DFT results

## ordered Cs₀.₅K₀.₅ClF (I4mm), Ba atom occupying a Cs lattice site, substitution level 1/5
HSE results
calculated maximum gap around the Fermi energy: 2.473 eV
calculated E_gap (HOMO-LUMO): 2.473 eV
net magnetic moment of the simulation cell (spin only): 1 Bohr magnetons
maximum site-projected spin moment: 0.458 Bohr magnetons

## cubic Laves phase Os₂Th, Y atom occupying a Th lattice site, doped with 25% yttrium
LDA+SOC results
near-Fermi-level density of states (DOS, window half-width ≈ 0.4 eV): 0.974 states/eV per atom